Q: What does r2SCAN molecular dynamics give for the recoil ejection of HfF2 from the surface of F-substituted a-HfO2 that started with 6.7 OH per nm², with 3.3 F per nm² replacing OH (single trajectory, E_recoil = 13.9 eV, HfF2 with its bridging ligands kicked collectively along the outward normal, 4 Hf–O + 1 F–Hf bonds to the surface, Hf depth 1.91 Å below the top atom, cell area 1.19 nm², 0 K, leaving fragment = kicked atoms + ligands still attached − any lost) (remark: may be off, as the trajectory didn't conserve energy well; a learned potential made the glass)?
A: The F_max, restoring force on the departing fragment is 6.36 eV/Å and the height of the departing fragment above its starting position at the greatest restoring force is 0.93 angstrom.